According to r2SCAN+rVV10 on rescaled rev-vdW-DF2 geometries, magnesium incorporated at one Al lattice site 2.9 Å beneath the NiAl(100) surface (Al-terminated) (remark: the same calculation in rev-vdW-DF2 missed its lab check on pure metals) has a segregation energy relative to the equivalent site 5.7 Å below the surface (negative if this site is favored) of -0.21 eV.